Calculated properties

r2SCAN+rVV10 gives an unsupported (101) nanosheet comprising 8 cationic layers of orthorhombic Pca21-HfO2 (polar axis c, with 1 × (3 O replaced by 2 N) on each face per 36 Å² cell, faces named by its polarization as cut) (remark: not checked against measurements; the film left that phase as it relaxed, and what it became depends on the search) a cation layer 1–2 spacing change vs. bulk (layer 1 at the positive polar face) of -18.6 %, a cation layer 2–3 spacing change vs. bulk (layer 1 at the positive polar face) of 6.3 %, a cation layer 3–4 spacing change vs. bulk (layer 1 at the positive polar face) of 6.7 %, a cation layer 4–5 spacing change vs. bulk (layer 1 at the positive polar face) of 6.3 %, a cation layer 5–6 spacing change vs. bulk (layer 1 at the positive polar face) of 6.6 % and a cation layer 6–7 spacing change vs. bulk (layer 1 at the positive polar face) of 6.3 %.
r2SCAN+rVV10 gives an unsupported (101) nanosheet comprising 8 cationic layers of orthorhombic Pca21-ZrO2 (c as the polar axis, biaxial strain of +1.5%, no adsorbates) (remark: this method missed its lab check; it may have no barrier to the lower form; only metastable) a cation layer 1–2 spacing change vs. bulk (layer 1 at the positive polar face) of -27.4 %, a cation layer 2–3 spacing change vs. bulk (layer 1 at the positive polar face) of 20.4 %, a cation layer 3–4 spacing change vs. bulk (layer 1 at the positive polar face) of -12.0 %, a cation layer 4–5 spacing change vs. bulk (layer 1 at the positive polar face) of 3.7 %, a cation layer 5–6 spacing change vs. bulk (layer 1 at the positive polar face) of -1.5 % and a cation layer 6–7 spacing change vs. bulk (layer 1 at the positive polar face) of 11.7 %.
r2SCAN+rVV10 gives a t-Hf0.5Zr0.5O2 (100) slab in vacuum (P42/nmc, 16 cation layers) (indices in the a, b, c = 3.6, 3.6, 5.2 Å setting, Hf/Zr alternating plane by plane, adsorbate-free) (remark: this method missed its lab check) a percent change in the distance between cation planes 1 and 2 with respect to the bulk (counting inward from each surface and averaging the two) of -33.0 %, a percent change in the distance between cation planes 2 and 3 with respect to the bulk (counting inward from each surface and averaging the two) of 33.3 %, a percent change in the distance between cation planes 3 and 4 with respect to the bulk (counting inward from each surface and averaging the two) of -18.8 %, a percent change in the distance between cation planes 4 and 5 with respect to the bulk (counting inward from each surface and averaging the two) of 15.3 %, a percent change in the distance between cation planes 5 and 6 with respect to the bulk (counting inward from each surface and averaging the two) of -9.0 % and a percent change in the distance between cation planes 6 and 7 with respect to the bulk (counting inward from each surface and averaging the two) of 6.7 %.